Task: estimate the TASK on r2SCAN geometries result for R3m InGaZnO4 with 2.78% of the O atoms replaced by Se (1.4×10²¹ cm⁻³) (crystal with Ga and Zn in separate layers, periodic array of neutral dopants, site beside 1 Ga and 3 Zn, at the undoped r2SCAN lattice, site symmetry m, no spin-orbit coupling) (remark: not checked against measurements; another form is close in energy, and other methods may prefer it).
Answer: free-carrier-to-dopant ratio n_free/N_dop (carriers in host bands) 0.00

Task: estimate the r2SCAN result for In-doped 3C-SiC (F-43m) with 3.7% of the C sites substituted (1.8×10²¹ cm⁻³) (periodic dopants in charge state q = 0, undoped lattice parameters from r2SCAN, w/o SOC) (remark: not checked against measurements; one dopant per cell can't show mixed charge states).
Answer: free-carrier-to-dopant ratio n_free/N_dop (carriers in host bands) 0.00

Q: What does TASK on r2SCAN geometries give for 4H-SiC (P63mc) doped with nitrogen to 1.3×10²¹ cm⁻³ (2.78% of the silicon sites) (charge-neutral periodic doping, quasicubic site bonded to 4 carbon atoms, cell fixed to the undoped r2SCAN lattice, dopant site symmetry m, no spin-orbit interaction) (remark: not checked against measurements; another form is close in energy, and other methods may prefer it; one dopant per cell can't show mixed charge states)?
A: The free-carrier-to-dopant ratio n_free/N_dop (carriers in host bands) is 0.00.

Task: estimate the r2SCAN result for B-doped β-Ga2O3 (C2/m, 8.33% of Ga sites substituted, 3.2×10²¹ cm⁻³) (periodically repeated neutral dopants, site with 4 O neighbors, r2SCAN lattice constants of the pristine host, no SOC) (remark: not checked against measurements).
Answer: free-carrier-to-dopant ratio n_free/N_dop (carriers in host bands) 0.00